Simulation summary

DFT-r2SCAN run on Mo self-diffusion along the coincidence interface of Mo(110) with Ti(0001), matched at 15:14 surface cells, rotated by 0.4°, Ti strained by 1.4% and -0.6% (remark: this method missed its lab check; an idealized interface; metastable, as the host can rebuild around the defect) finished: v_Mo migration energy, [-111] direction = 1.30 eV, v_Mo migration energy, [1-12] direction = 1.03 eV
harmonic transition-state theory on optB88-vdW//rev-vdW-DF2 run on the reaction cyclo[C(CH2CH3)(O)CHCHCHCH]* + O* → cyclo[C(CH2CH3)(O)CCHCHCH]* + OH* on Ru(10-15) (remark: the same calculation in rev-vdW-DF2 missed its lab check on barriers) finished: base-10 logarithm of the per-site forward rate constant in s⁻¹ at 200 °C and unit coverages = -2.9, base-10 logarithm of the per-site forward rate constant in s⁻¹ at 300 °C and unit coverages = -0.1, base-10 logarithm of the per-site forward rate constant in s⁻¹ at 400 °C and unit coverages = 1.9, 300 °C reverse rate constant per site at unit coverages, log10(k/s⁻¹) = 2.3
DFT-r2SCAN run on In-Ga-Zn oxide (amorphous, 2:2:1 metal atomic ratio), O atom (bonded to 1 In, 1 Ga and 1 Zn; 3.15 Å from the defect) at interstitial H (charge -1; as H on metal; nearest metals Ga at 1.6 Å, In at 1.9 Å, Ga at 2.7 Å, Zn at 3.1 Å and Ga at 3.2 Å) (remark: not checked against measurements; a learned potential made the glass; usually not the lowest form at this charge; without the cell's charged background, about 0.2 eV higher per unit of positive charge; with the core hole its sign may differ) finished: initial-state O 1s core-level binding energy shift relative to the O average in the defect-free film = -0.27 eV, initial-state O 1s core-level binding energy shift relative to the same atom in the defect-free structure = -0.06 eV
B2GP-PLYP-D3(BJ)//ωB97X-D3(BJ) run on NH2⁻ formation via In atom loss upon electron attachment to gas-phase In(NH2) (remark: not checked against measurements) finished: Eth (thermochemical, 0 K) = 2.41 eV
HISS run on fluorine substituting for oxygen in amorphous indium zinc oxide with In:Zn = 2:1, at an O site originally bonded to In at 2.04 Å, In at 2.05 Å, In at 2.11 Å (remark: a learned potential made the glass; not checked against measurements; one site in one model) finished: reaction energy ΔE for V_O (charge 0) + ½F2 → filled site (charge +1) with EF at the conduction band minimum (negative if favourable) = -4.50 eV, reaction energy ΔE for V_O (charge +2) + ½F2 → filled site (charge +1) with EF at the conduction band minimum (negative if favourable) = -4.88 eV
HSE06 on r²SCAN geometries run on In-Ga-Zn oxide (amorphous, 5:1:6 metal atomic ratio), O atom (bonded to 1 In and 3 Zn at 1.93 to 2.20 Å), defect-free, quenched sample 2 (remark: such values missed their lab check; a learned potential made the glass) finished: ¹⁷O quadrupolar coupling constant C_Q = -2.43 MHz
r²SCAN on HSE06 geometries run on 4H-carborundum [P63mc], complex of a Cl-on-C substitution and a H interstitial defect (Cl_C–H_i), 4H polytype, charge -1, spin 1/2, on the hexagonal site of C, about C1 symmetry, nucleus: C with 4 Si at 1.88 to 1.91 Å, 4.4 Å from the atom with the most spin (remark: in a test radical the isotropic part was over 25% off the all-electron value) finished: isotropic ¹³C hyperfine coupling constant = 23.5 MHz, dipolar ¹³C hyperfine coupling constant T (A∥ = a_iso + 2T) = 1.77 MHz
ωB97M-V//ωB97X-D3(BJ) run on bimolecular gas-phase exchange WF6 + AlH3 → WHF5 + AlH2F (remark: not checked against measurements) finished: ΔHr(T = 298 K) = -18.1 kJ mol⁻¹, ΔG of reaction at 100 °C and 1 bar = -36.6 kJ mol⁻¹, ΔG of reaction at 200 °C and 1 bar = -41.1 kJ mol⁻¹, ΔG of reaction at 300 °C and 1 bar = -45.3 kJ mol⁻¹, ΔG of reaction at 400 °C and 1 bar = -49.5 kJ mol⁻¹
RPBE on r²SCAN geometries run on Al_Ta in a-Ta50C25N25, mean over sites (remark: not checked against measurements; a learned potential made the glass; only 2 sites gave a value; sites were chosen for an easy hop of the host's atom) finished: energy gained on bringing a Ta vacancy from far away to a neighbouring site = 0.30 eV
DFT-HSE06 run on beta-trisilicon tetranitride, complex of a Ti-on-Si substitution and a H interstitial defect (Ti_Si–H_i), charge 0, spin 1/2, about Cs symmetry, nucleus: Si with 4 N at 1.69 to 1.76 Å, 2.96 Å from the atom with the most spin, mean of 2 alike (remark: the isotropic part lacks core polarization) finished: ²⁹Si principal hyperfine coupling constant (smallest in magnitude) = -4.06 MHz, middle principal silicon-29 HFC value by magnitude = -4.85 MHz, largest-magnitude principal component of A(²⁹Si) = -5.56 MHz
LAK on r²SCAN geometries run on In-Ga-Zn oxide (amorphous, 1:2:1 metal atomic ratio), Ga atom (neighbours O at 1.84, 1.85 and 1.88 Å; H at 1.56 Å; nearest metal Ga at 3.09 Å; 1.56 Å from the defect) at an O vacancy holding one H (charge -1; as H on metal; the missing O was bonded to 1 In, 1 Ga and 1 Zn; nearest metals Ga at 1.7 Å, In at 2.1 Å, Zn at 2.5 Å, Ga at 2.9 Å and Ga at 3.1 Å) (remark: such values missed their lab check; a learned potential made the glass; it may ionize in a larger cell; metals trap two of the electrons, and in HSE06 such forms are almost never as stable as charge +1) finished: C_Q(⁷¹Ga) = 15.5 MHz, ηQ = 0.62
PBE0-D3(BJ)//ωB97X-D3(BJ) run on the gas-phase addition MoO2F2 + SiH4 → Mo(SiH3O)(OH)F2 (remark: not checked against measurements) finished: ΔHr(T = 298 K) = -34.5 kJ mol⁻¹
HISS run on monoclinic HfO2 [P21/c], Li on Hf's site, net spin 0 μB at charge -1 and 1 μB at charge -2, in a metastable form at charge -2 (remark: one charge is never the lowest (negative U); one vibration describes it poorly; from an extrapolated curve; such values missed their lab check) finished: mean number of phonons emitted (Huang–Rhys factor) on relaxing in charge state -1 from the charge -2 geometry = 39, mean number of phonons emitted (Huang–Rhys factor) on relaxing in charge state -2 from the charge -1 geometry = 120
rev-vdW-DF2 run on step in which adsorbed CH3C(CH2)CH2 and adsorbed O react to give adsorbed CH3C(CH)CH2 and adsorbed OH on Mo(110) (remark: this method missed its lab check) finished: activation energy Ea (reference: reactants adsorbed separately) = 1.37 eV
r²SCAN+rVV10//rev-vdW-DF2 run on C2H4 adsorbed on Ir(211), 1.09 nm² cell (remark: lies above a mixture of thinner and denser layers in rev-vdW-DF2) finished: coverage-averaged adsorption energy at 4.6/nm², per adsorbate, negative when stable = -1.86 eV
r²SCAN+rVV10 run on Si40O70 model of amorphous SiOₓ with x = 1.75, reaction Si-O + HF → Si-F + H-O of one molecule with one Si-O bond, at one 1.63 Å bond picked for a low product, with the attacked Si bonded to 4 O, and the leaving O to 2 Si at an angle of 139° to the bond, at the transition state (remark: the glass is a bond-switching model) finished: imaginary frequency ωi of the unstable mode in an otherwise rigid glass = 456 cm⁻¹, interatomic distance from the attacked Si center to the leaving-group O = 1.81 angstrom, Si···F separation of the attacked centre and the guest molecule's F = 1.93 angstrom, distance d(F–H) between the molecule's F and the H being transferred = 1.18 angstrom, O(leaving)–H(transferred) distance = 1.18 angstrom